Computed values

crystal, symmetry, functional, result
C10H24Br3HgN, P-1, r2SCAN+rVV10, principal EFG component Vzz at the Hg site 19.8 ×10²¹ V/m²; mercury electric field gradient (EFG) asymmetry parameter 0.96
VCoNiIr, Pmmm, r²SCAN, principal EFG component Vzz at the Ir site -8.40 ×10²¹ V/m²; iridium electric field gradient (EFG) asymmetry parameter 0.09; unsigned quadrupole coupling constant (QCC) of Ir 166 MHz; max. NQR freq. (Ir) 83.0 MHz
Ta2Pd9Au, P4/mmm, r²SCAN, principal EFG component Vzz at the Au site 4.19 ×10²¹ V/m²; gold electric field gradient (EFG) asymmetry parameter 0.00
TlMgAuSe2, P2/c, r2SCAN+rVV10, principal EFG component Vzz at the Au site -48.7 ×10²¹ V/m²; gold electric field gradient (EFG) asymmetry parameter 0.36; unsigned quadrupole coupling constant (QCC) of Au 645 MHz; max. NQR freq. (Au) 329 MHz
Ni2FeSe6, C2/m, r2SCAN+rVV10, principal EFG component Vzz at the Ni site 1.49 ×10²¹ V/m²; nickel electric field gradient (EFG) asymmetry parameter 0.38; unsigned quadrupole coupling constant (QCC) of Ni 5.82 MHz; max. NQR freq. (Ni) 2.98 MHz; principal EFG component Vzz at the Fe site -10.3 ×10²¹ V/m²; iron electric field gradient (EFG) asymmetry parameter 0.61
ScIrGa2, Cmcm, r²SCAN, principal EFG component Vzz at the Ir site 12.7 ×10²¹ V/m²; iridium electric field gradient (EFG) asymmetry parameter 0.37
Ba3Au2Ga4, C2/m, r²SCAN, principal EFG component Vzz at the Au site 33.7 ×10²¹ V/m²; gold electric field gradient (EFG) asymmetry parameter 0.36; unsigned quadrupole coupling constant (QCC) of Au 446 MHz; max. NQR freq. (Au) 228 MHz
Sr2Ir2ZnGa, Ibam, r²SCAN, principal EFG component Vzz at the Ir site 1.76 ×10²¹ V/m²; iridium electric field gradient (EFG) asymmetry parameter 0.96
Ag2ZnAuF6, P-1, r²SCAN, principal EFG component Vzz at the Au site -6.75 ×10²¹ V/m²; gold electric field gradient (EFG) asymmetry parameter 0.23; unsigned quadrupole coupling constant (QCC) of Au 89.3 MHz; max. NQR freq. (Au) 45.0 MHz
ordered FeGa0.5Al0.5, P4/mmm, r²SCAN, principal EFG component Vzz at the Fe site 1.27 ×10²¹ V/m²; iron electric field gradient (EFG) asymmetry parameter 0.05
Rb2CuAuBr6, I4/mmm, r2SCAN+rVV10, principal EFG component Vzz at the Au site 0.80 ×10²¹ V/m²; gold electric field gradient (EFG) asymmetry parameter 0.00; unsigned quadrupole coupling constant (QCC) of Au 10.6 MHz; max. NQR freq. (Au) 5.28 MHz
La2Ni4AuP3, P-4m2, r²SCAN, principal EFG component Vzz at the Au site 13.9 ×10²¹ V/m²; gold electric field gradient (EFG) asymmetry parameter 0.00
LaPdCuAu, R3m, r²SCAN, principal EFG component Vzz at the Au site 20.1 ×10²¹ V/m²; gold electric field gradient (EFG) asymmetry parameter 0.00; unsigned quadrupole coupling constant (QCC) of Au 266 MHz; max. NQR freq. (Au) 133 MHz
Ca4PtAu2, R-3m, r²SCAN, principal EFG component Vzz at the Pt site -3.47 ×10²¹ V/m²; platinum electric field gradient (EFG) asymmetry parameter 0.00; principal EFG component Vzz at the Au site -8.48 ×10²¹ V/m²; gold electric field gradient (EFG) asymmetry parameter 0.00; unsigned quadrupole coupling constant (QCC) of Au 112 MHz; max. NQR freq. (Au) 56.1 MHz
PtSbTe4, P2/m, r2SCAN+rVV10, principal EFG component Vzz at the Pt site -4.89 ×10²¹ V/m²; platinum electric field gradient (EFG) asymmetry parameter 0.78
ZrTi2Cu, Immm, r²SCAN, principal EFG component Vzz at the Zr site -4.80 ×10²¹ V/m²; zirconium electric field gradient (EFG) asymmetry parameter 0.21; unsigned quadrupole coupling constant (QCC) of Zr 20.4 MHz; max. NQR freq. (Zr) 6.08 MHz; principal EFG component Vzz at the Ti site -1.97 ×10²¹ V/m²; titanium electric field gradient (EFG) asymmetry parameter 0.67